Simulation summary

## strontianite (SrCO3) (space group Pnma), (001) surface, 12.8 Å film
DFT-PBE results
remark: doubtful
electron affinity: 0.96 eV

## LaNiSi (space group I41md), (110) surface, 5.8 Å film
DFT (LDA) results
average nearest-neighbor distance ⟨dNN⟩: 2.438 angstrom
distance between the top and bottom atomic planes of the slab: 4.211 angstrom
minimum atomic pair distance r_min: 2.197 angstrom

## tetragonal SiGe₅(100) slab (space group I4̄m2), 8.0 Å film, hydrogen-capped
DFT-r2SCAN results
VBM depth below vacuum: 4.59 eV

## vacancy-ordered double perovskite Rb2HfCl6 (space group Fm-3m)
r²SCAN+D3(BJ)-ATM results
calculated electronic band gap: 4.63 eV

## cubic Na₂S(110) slab (space group Fm3̄m), 6.8 Å film
HSE06@PBE results
electron affinity: 2.20 eV

## MnP-type CrP(001) slab, 5.9 Å film
DFT-PBE results
remark: doubtful
N(E) within ~0.2 eV of EF: 1.390 states/eV per atom

## monoclinic Ti₃CN₂ (space group P2₁/m)
DFT (LDA) results
N(E) within ~0.4 eV of EF: 0.361 states/eV per atom

## ordered Sr₀.₅Ca₀.₅H₂, thin (010)-oriented layer, about 14 Å thick (on the ordered crystal's own axes), with Cl for the outermost H
DFT-PBE results
VBM depth below vacuum: 5.71 eV

## rhombohedral CdCl₂ (space group R3̄m), free-standing 2D crystal, 1 layer
HSE06@PBE results
VBM depth below vacuum: 8.94 eV

## monoclinic PtNiCu₂(010) slab (space group C2/m), 7.9 Å film
DFT-PBEsol results
N(E) within ~0.2 eV of EF: 0.904 states/eV per atom
spin polarization near the Fermi level: -39.86 %
max. atomic spin moment ms: 0.626 μB

## orthorhombic PtCuAsS₂ (space group Cmc2₁), neutral vacancy on the S sublattice (VS) (next to 1 As, 2 Cu and 1 Pt), 30-atom cell
optB88-vdW results
remark: doubtful: the average over energy may be far from the value at the Fermi level itself, and can even change the other way
N(E) within ~0.4 eV of EF: 0.260 states/eV per atom

## MnAl₂O₄ spinel (space group Fd3̄m), neutral vacancy on the Mn sublattice (VMn), 28-atom cell, from the pure elements
DFT-PBEsol results
defect formation energy: 3.55 eV

## orthorhombic Sc₂GaN₃(010) slab (space group Immm), 8.9 Å film
DFT-PBE results
surface energy per unit area: 0.92 J/m^2

## L12 Fe₃Pt
DFT (LDA) results
remark: doubtful: it includes the strain energy of another functional's geometry
formation enthalpy: 0.01 eV per atom

## tetragonal BaLi₂GeS₄(100) slab (space group I4̄2m), 13.4 Å film
DFT-r2SCAN results
calculated Eg (direct): 2.610 eV
lab value: bulk BaLi2GeS4 (tetragonal, I-42m): band gap = 3.66 eV

## orthorhombic HfTiN (space group Cmmm), C on the N site (CN) (next to 4 Hf and 2 Ti), 1 in 8
DFT-PBE results
lattice parameter along the a axis: 7.040 angstrom
b-axis lattice constant: 7.564 angstrom
c lattice constant: 3.165 angstrom
average distance from the dopant site to its 6 nearest neighbors: 2.208 angstrom
relative change in volume per atom: 0.732 %